With DD-RSH-CAM, we obtain for Ti incorporated on the Cd sublattice in Mg3CdTe4 in P-43m (an ordered alloy) a minimum Ti–Te interatomic distance in charge state +1 of 2.74 Å, an off-center displacement of Ti (charge state +1) of 0.01 Å, a minimum Ti–Te interatomic distance in charge state 0 of 2.85 Å and an off-center displacement of Ti (charge state 0) of 0.00 Å.

With DFT-HSE06, we obtain for Ti on Bi's site in BiSbTe3 in P2/m (an ordered alloy) a minimum Ti–Te interatomic distance in charge state +1 of 2.79 Å, an off-center displacement of Ti (charge state +1) of 0.29 Å, a minimum Ti–Te interatomic distance in charge state 0 of 2.86 Å, an off-center displacement of Ti (charge state 0) of 0.25 Å, a minimum Ti–Te interatomic distance in charge state -1 of 2.90 Å and an off-center displacement of Ti (charge state -1) of 0.18 Å.